{"formula": "sapphire (Al2O3)", "case": "aluminum-site beryllium (BeAl), charge +2, spin 3/2, about C3 symmetry, nucleus: O with 3 Al at 1.89 to 2.00 Å, with the most spin, mean of 3 alike", "xc": "PBEsol on HSE06 geometries", "isotropic ¹⁷O hyperfine coupling a [MHz]": -8.88, "axial ¹⁷O hyperfine coupling b (A∥ = a + 2b) [MHz]": -28.0, "quadrupole coupling eQVzz/h of ¹⁷O [MHz]": -7.57, "net spin on the atom (in its Voronoi cell) [electrons]": 0.598}
{"formula": "parallel bilayer GaSe sliding from the AbbA BccB to the AbbA CaaC configuration", "case": "biaxially strained by -4%, stacking written from the bottom layer up, anion sites capitalized", "xc": "optB86b-vdW", "remark": "not checked against measurements; sensitive to the choice of valence shells", "interlayer binding energy [meV/Å²]": 19.14, "sliding barrier [meV per unit cell]": 11.66, "sliding barrier per area [meV/Å²]": 1.026, "peak interlayer shear stress [MPa]": 247}
{"formula": "additional Ag atom in organosilicate glass (SiCOH) containing one CH3 group for every three Si", "case": "in the 0 charge state, mean over the most stable site of each cell", "xc": "PBEsol on r²SCAN geometries", "remark": "not checked against measurements; the glass is a bond-switching model", "solution energy (against bulk Ag) [eV]": 2.91, "solution energy (against a free Ag atom) [eV]": -0.18}
{"formula": "acid hydrolysis of the W–O bond in the WO3 cluster model WO2(OH)-OWO2OH by aqueous H3O⁺", "case": "no further explicit waters, etchant at 1 mol/L, hydrolysis", "xc": "ωB97M-V/C-PCM//B3LYP-D4", "remark": "this method missed its lab check; the change with temperature is unreliable; rough, as its top isn't a saddle; the metal has fewer neighbors than in many solids, so may react far more easily than its film; the metal may hold too few waters; with so few waters the barrier may be far off; ωB97M-V's barriers on metals are below measured ones; forms with a further bridge, which can be much lower, were left out", "log10 of the Eyring rate per bond in s⁻¹ (80 °C, 1 mol/L of etchant)": 1.8, "log10 of the Eyring rate per bond in s⁻¹ (160 °C, 1 mol/L of etchant)": 2.6}
{"formula": "bare wurtzite ZnO(10-10) surface", "case": "Cl atom (bonded to Mo) of intact adsorbed MoO2Cl2, 0.75 nm⁻² coverage", "xc": "r²SCAN ΔSCF on r²SCAN+rVV10 geometries", "remark": "its lab check passed, but had no case like this; partly dissociated, with a bond stretched by over 18%; at best metastable, as a reacted form is lower; less sure, as electrons probably drifted into a level that the hole pulls down", "core-level Cl 2p3/2 binding energy (from the vacuum level of the adsorbate-free surface, calibrated to one measured line) [eV]": 204.24}
{"formula": "thermal ALD growth of NiSi on Ni,Si-terminated NiSi (010) (b < a < c) with NiCl2 as the first reactant and SiH2Cl2 as the second", "case": "doses: 10 Pa for 2 s then 100 Pa for 10 s, with 5 s purges", "xc": "a mean-field microkinetic model on optB88-vdW//rev-vdW-DF2 (worse than guessing on published processes)", "remark": "this model missed its lab check; growth may be false or begin too cold, as the functionals may put it too far downhill; growth from the precursor alone may be false; some by-products' volatility is assumed; saturation is unsure, as dense layers rebuild the surface; self-limited growth; the amount may depend on the film's assumed reach", "net Ni growth per cycle (100 °C) [atoms/nm²]": 13, "net Si growth per cycle (100 °C) [atoms/nm²]": 13, "net Ni growth per cycle (200 °C) [atoms/nm²]": 15, "net Si growth per cycle (200 °C) [atoms/nm²]": 17}
{"formula": "near-interfacial V_O defect containing 2 added H atoms, a-HfO2 on a-SiO2", "case": "in the amorphous SiO2, 5.5 Å away from interface 1", "xc": "HISS", "remark": "one site in one model; the passivant doesn't stay bonded at the defect; its depth differs with its charge; the same calculation in HSE06 missed its lab check", "transition level above valence band of amorphous HfO2 (+4/+2) [eV]": 1.19, "transition level above valence band of amorphous HfO2 (+2/0) [eV]": 3.30}
{"formula": "single HCl molecule on freestanding single-layer 1H-MoS2 with a V_MoS6 vacancy complex (one Mo and all six neighbouring S removed)", "xc": "r²SCAN+rVV10", "remark": "r2SCAN+rVV10 missed its lab check on the few such cases measured; the molecule can also react with the sheet", "adsorption energy (in its physisorption well, negative if bound) [eV]": -0.233}
{"formula": "O-deficient site (V_O) with added N close to the a-HfO2/a-InGa3Zn2O8 interface", "case": "in the amorphous InGa3Zn2O8, 2.5 Å away from interface 1", "xc": "r2SCAN", "remark": "one site in one model; the glass itself may hold the carrier; includes a wider rearrangement of the stack; its depth differs with its charge; the same calculation in HSE06 missed its lab check", "transition level above valence band of amorphous InGa3Zn2O8 (+5/+4) [eV]": 0.18}
{"formula": "interstitial H in a non-crystalline In-Sn-Zn mixed oxide (In:Sn:Zn = 3:1:2 by moles of metal)", "case": "145-atom cell, configuration 3", "xc": "HSE06 (relaxed in HSE06) + transition-state theory with r²SCAN prefactors", "remark": "a learned potential made the glass; the activation energy is too high, to judge by measurements on In-Ga-Zn oxides", "log10 of the defect's diffusivity in cm²/s (charge +1, at 100 °C)": -16.4, "log10 of the defect's diffusivity in cm²/s (charge +1, at 200 °C)": -13.2, "log10 of the defect's diffusivity in cm²/s (charge +1, at 300 °C)": -11.1, "log10 of the defect's diffusivity in cm²/s (charge +1, at 400 °C)": -9.7}
{"formula": "monoclinic Ga2O3", "case": "complex formed by oxygen-site sulfur and a native gallium interstitial (S_O–Ga_i), energetically preferred configuration in each charge state", "xc": "DD-r²SCAN", "remark": "not checked against measurements", "relaxation volume (charge +1, Fermi level at the valence band top) [Å³]": 32.0, "relaxation volume (charge +1, Fermi level at the conduction band bottom) [Å³]": 39.2, "slope of the formation energy with tensile biaxial strain in the (001) plane (charge +1, Fermi level at the valence band top) [meV/%]": -420, "slope of the formation energy with tensile strain under uniaxial stress along [100] (charge +1, Fermi level at the valence band top) [meV/%]": -78}
{"formula": "HF2⁻ attack on a Si(OH)2F-OSi(OH)3 cluster representing SiO2 with Si–O bond rupture in aqueous medium", "case": "2 additional explicit water molecules, 1 M etchant, associative mechanism", "xc": "r²SCAN-D4/SMD//B3LYP-D4", "remark": "this method missed its lab check", "Gibbs energy barrier at 25 °C (largest rise from the reactants or any minimum reached first) [kJ/mol]": 41.7, "log10 of the Eyring rate per bond in s⁻¹ (25 °C, 1 mol/L of etchant)": 5.5}
{"formula": "monoclinic HfO2", "case": "complex formed by hafnium-site strontium and hafnium-site tungsten (SrHf–WHf), charge -2, spin 1, about C1 symmetry, nucleus: Sr with 7 O at 2.27 to 2.47 Å, part of the defect, 3.34 Å from the atom with the most spin", "xc": "DD-PBE0 on HSE06 geometries", "quadrupole coupling eQVzz/h of ⁸⁷Sr [MHz]": 49.7, "net spin on the atom (in its Voronoi cell) [electrons]": 0.001}
{"formula": "MgO", "case": "complex formed by magnesium-site scandium and magnesium-site titanium (ScMg–TiMg), charge 0, spin 3/2, about C2v symmetry, nucleus: O with 5 Mg at 2.09 to 2.14 Å and 1 Sc at 2.13 Å, 3.55 Å from the atom with the most spin, mean of 2 alike", "xc": "r²SCAN on HSE06 geometries", "quadrupole coupling eQVzz/h of ¹⁷O [MHz]": 0.54, "net spin on the atom (in its Voronoi cell) [electrons]": 0.018}
{"formula": "cubic BAs", "sg": "F-43m, #216", "case": "boron-site gold (AuB)", "xc": "r2SCAN", "remark": "the spin is unsure", "unpaired electrons (charge +1)": 1, "unpaired electrons (charge 0)": 0.0, "unpaired electrons (charge -1)": 1, "unpaired electrons (charge -2)": 0.0, "local moment on the Au atom (charge +1, in its PAW sphere) [μB]": 0.16, "local moment on the Au atom (charge -1, in its PAW sphere) [μB]": 0.17}
{"formula": "HfZrO4", "sg": "Pc, #7", "case": "complex formed by hafnium-site strontium and hafnium-site tungsten (SrHf–WHf), polar orthorhombic phase, Hf and Zr in alternate (001) planes, charge -2, spin 1, about C1 symmetry, nucleus: O with 2 Zr at 2.08 to 2.35 Å, 1 W at 2.12 Å and 1 Hf at 2.21 Å, 2.12 Å from the atom with the most spin", "xc": "r²SCAN on HSE06 geometries", "remark": "in a test radical the isotropic part was over 25% off the all-electron value", "isotropic ¹⁷O hyperfine coupling a [MHz]": -2.07, "axial ¹⁷O hyperfine coupling b (A∥ = a + 2b) [MHz]": 1.97}